{"formula": "rhombohedral BaSnF6(01-12) with a rhombohedral RhF3(10-14) overlayer", "xc": "r2SCAN+rVV10 with HSE06 band edges", "valence band lineup (film measured from the substrate) [eV]": 2.82, "conduction band lineup (film measured from the substrate) [eV]": -1.73}
{"formula": "chalcopyrite MgGeAs2(110)/tetragonal AgInS2(110), fit 3", "xc": "r2SCAN+rVV10", "work of separation [J/m2]": 0.89, "closest atomic contact across the interface [Å]": 2.27, "interface dipole potential step [eV]": -0.24}
{"formula": "ZrNi2Ga/Ge(001) interface", "xc": "r2SCAN meta-GGA", "interfacial energy γ [J/m2]": 0.23}
{"formula": "Mo3Ti on an a-ZrO2 substrate", "xc": "r2SCAN with HSE06 band edges", "remark": "a learned potential made the glass; doubtful", "φ_Bp [eV]": 3.918}
{"formula": "CaF2(111) (fluorite type) with a NiAl(110) overlayer", "xc": "r2SCAN+rVV10", "interfacial separation [Å]": 2.26}
{"formula": "ZnSe/GaAs1−xPx (x = 0.375) heterojunction, pseudomorphic on Ge(110)", "xc": "HSE06 + spin-orbit coupling", "remark": "this method failed a lab check: barrier for electrons", "conduction band lineup (second layer measured from the first layer) [eV]": 0.059}
{"formula": "monoclinic Pd7Se2(001)/bcc W(110)", "xc": "r2SCAN+rVV10", "work of separation [J/m2]": 3.82, "minimum distance across the interface d_min [Å]": 2.55, "Φ(film) − Φ(substrate) [eV]": -0.02}
{"formula": "TiAl-terminated Ti3AlC(001) (antiperovskite type) with a Nb(110) overlayer", "xc": "r2SCAN+rVV10", "work of separation [J/m2]": 3.31, "work of adhesion (limited to the metal's work of cohesion) [J/m2]": 3.31, "contact angle [deg]": 70, "interfacial separation [Å]": 2.29}
{"formula": "orthorhombic SrBi2Ta2O9(110) with a hexagonal MoSe2(0001) overlayer", "xc": "r2SCAN+rVV10 with HSE06 band edges", "valence band lineup (film measured from the substrate) [eV]": 1.98, "conduction band lineup (film measured from the substrate) [eV]": -0.36}
{"formula": "tetragonal XeF2(211)/monoclinic V2O5(001)", "xc": "r2SCAN+rVV10", "work of separation [J/m2]": 0.12, "minimum distance across the interface d_min [Å]": 2.64, "interface dipole barrier [eV]": -0.08}
{"formula": "VSi2/Si(001) interface, with segregated Ag", "xc": "r2SCAN meta-GGA", "interfacial energy γ [J/m2]": 1.72}
{"formula": "orthorhombic Y4C5(110)/tetragonal CaO2(001)", "xc": "r2SCAN+rVV10", "remark": "this method failed a lab check: work of separation", "work of separation [J/m2]": 3.93}
{"formula": "Pm-3m NiAl(110) on Cmc21 Si2N2O(110)", "xc": "r2SCAN+rVV10", "minimum distance across the interface d_min [Å]": 1.86, "interface dipole barrier [eV]": -0.34}
{"formula": "RhSi(110) (FeSi type) with an In(101) overlayer", "xc": "r2SCAN+rVV10", "work of separation [J/m2]": 1.72, "work of adhesion (limited to the metal's work of cohesion) [J/m2]": 1.03, "contact angle [deg]": 0, "interfacial separation [Å]": 1.81}
{"formula": "cubic YPd3(110)/zircon-type CaCrO4(101)", "xc": "r2SCAN+rVV10", "minimum distance across the interface d_min [Å]": 2.26, "interface dipole barrier [eV]": -0.21}
{"formula": "monolayer In2Se3-tet stacked on monolayer ZnPS3", "xc": "HSE06 with r2SCAN's spin-orbit shift", "computed band gap of the bottom layer [eV]": 3.430, "computed band gap of the top layer [eV]": 1.504}